Ga on Al's site near the interface of amorphous Al2O3 on amorphous InGa3Zn2O8, 2.0 Å into the amorphous Al2O3 from interface 2, at a site bonded to 4 O by TASK (remark: one site in one model; shallow levels aren't counted) -> thermodynamically stable charge state for all Fermi levels in the gap of amorphous InGa3Zn2O8 0.00 e